Calculated properties

r2SCAN ΔSCF on r2SCAN+rVV10 geometries gives a surface Hf atom (bonded to 6 O; 0.9 Å below the adsorbate-free surface's top heavy atom) beside reacted SiHMe3 (split into C3H9Si (on Hf and O) and H (on Hf)) on bare monoclinic HfO2(001) (coverage 0.95 per nm²) (remark: its lab check passed, but had no case like this; the surface is metastable, as it has a lower form; other products may be lower; less sure for a transition metal in a compound) a Hf 4f7/2 BE shift from the substrate signal of -0.05 eV, an initial-state contribution to the Hf 4f7/2 core-level shift relative to the substrate peak of -0.18 eV and a Hf 4f7/2 core-level shift from the substrate line (final-state part only) of 0.13 eV.